Calculated properties

With PBEsol, we obtain for CdSnTe2 (P4/mmm, no. 123) a lowest optical phonon at the zone centre (negative if imaginary) of 28.31 cm⁻¹. Calculations on ZnEu2Ge3 (P-3m1, no. 164) with PBE+U yield a lattice constant a of 4.302 Å and a lattice constant c of 18.33 Å. With PBEsol, we obtain for a sheet of Pd2TeSeS2 (+2% biaxial strain in its plane) (remark: doubtful: it includes the strain energy of another functional's geometry) an energy relative to the unstrained cell of 17.18 meV/atom. Calculations on GaAl4N5 (R3m, no. 160) (-0.8% biaxial strain in the (0001) plane) with PET-MAD-S 1.6 (machine-learned potential) yield a volume of 10 Å³/atom. With r²SCAN+rVV10, we obtain for W2SSeTe2 (P3m1) a formation energy of -0.4 eV/atom. With PBE+D3(BJ), we obtain for a two-dimensional (2D) nanosheet of stannous sulfide (SnS) an ionization energy of 4.6 eV. Calculations on PbLa2SiO6 (I4/m, no. 87) with PBE yield a hole mass (harmonic mean over directions) of 1.853 m_e. With r²SCAN, we obtain for Sn2CGe (P63mc, no. 186) (+2% biaxial strain in the (0001) plane, other dimensions held) a density of states within about 0.2 eV of the Fermi level of 0.150 states/eV per atom. With r²SCAN, we obtain for CdCuNiTi (P4mm, no. 99) (remark: doubtful: it includes the strain energy of another functional's geometry) a formation energy of -0.2 eV/atom. Calculations on Ta3HfC2P2 (P3m1, no. 156) with MACE-MPA-0 (machine-learned potential) (remark: without LO-TO splitting) yield a highest zone-center phonon frequency of 416 cm-1. Calculations on L21 AlFeCo2 with PW91 yield a net magnetic moment of 1.2 μB/atom. In experiments on it, the saturation moment per atom is 1.23 μB (L2_1). With HSE06, we obtain for AlSc2N3 (P-3m1, no. 164) a computed smallest direct gap of 3.061 eV. With WC, we obtain for PbInI3 (Cmcm, no. 63) (remark: doubtful: it includes the strain energy of another functional's geometry) a formation energy of -0.7 eV/atom. Calculations on Co2Ca4O7 (Cmce, no. 64) with PBE+U yield a computed gap between filled and empty bands at the mesh's k-points, which can be wider than the band gap (0 if under 0.1 eV) of 1.06 eV. With PBEsol, we obtain for HfSi3O8 (C2/m, no. 12) (+1.5% shear strain between [010] and [100]) a mean distance to the nearest neighbour of 1.807 Å, a shortest distance from O to its first shell of neighbours of 1.753 Å and a longest distance from O to its first shell of neighbours of 1.908 Å. Calculations on Al2AsSb (P3m1, no. 156) (+2% uniaxial strain along [0001]) with PBE+D3(BJ) yield a mean electron effective mass of 0.10 m_e. With PET-OMAD-S (machine-learned potential), we obtain for NbTaSb2 (P1, no. 1) (P1 order with 69% unlike pairs) a formation energy of -0.1 eV/atom. With PBEsol, we obtain for InAlN2 (P3m1) a mean electron effective mass of 0.12 m_e. With PBEsol, we obtain for wurtzite aluminium antimonide (P63mc, no. 186) a lattice constant a of 4.350 Å, a lattice constant c of 7.158 Å, a density of 4.212 g/cm³, a mean distance to the nearest neighbour of 2.668 Å, a shortest distance from Sb to its first shell of neighbours of 2.668 Å and a longest distance from Sb to its first shell of neighbours of 2.678 Å. Experimentally, AlSb (cubic, F-43m) has a density of 4.26 g/cm³ (298 K). Calculations on hafnium zirconate (HfZrO4) (I41/a, no. 88) (-2.4% uniaxial strain along [001]) with PBEsol yield a computed smallest direct gap of 4.018 eV. Calculations on δ-Ni2Al3 with BLYP yield a density of states within about 0.2 eV of the Fermi level of 0.248 states/eV per atom. With LDA, we obtain for VZrC2 (R-3m, no. 166) (-3.6% uniaxial strain along [11-20], other dimensions held) a density of states within about 0.2 eV of the Fermi level of 0.399 states/eV per atom, a mean Fermi velocity of 4.318 10⁵ m/s, an energy relative to the unstrained cell of 24.12 meV/atom and a uniaxial stress, positive in tension of -21.24 GPa. Calculations on Al2NiTi (Pmc21, no. 26) with PBE yield a volume of 14 Å³/atom. Calculations on Ge2Bi2STe4 (R3m) with vdW-DF-C09 yield a mean electron effective mass of 0.20 m_e.